{"compound": "Mg3Ge2ZnO6", "space_group": "Pm", "system": "on the lattice of Mg3Sn2ZnO6", "method": "HSE06 hybrid DFT", "calculated electronic band gap [eV]": 3.25}